Computed values

When cyclo[CH(CH(CH3)2)CH2CH2CH(CH3)CH2CH2] adsorbed on Ru(10-11) is calculated with rev-vdW-DF2 (remark: this method missed its lab check on binding energies), the Gibbs adsorption energy within the harmonic approximation at 200 °C and 10 Pa is -0.05 eV, the Gibbs adsorption energy within the harmonic approximation at 300 °C and 10 Pa is 0.22 eV and the Gibbs adsorption energy within the harmonic approximation at 400 °C and 10 Pa is 0.48 eV.
We ran r2SCAN-D4//ωB97X-D3(BJ) on the gas-phase dissociation CF2ClBr → CFClBr + F (remark: not checked against measurements) and found that its bond dissociation energy (BDE) at 0 K is 4.73 eV.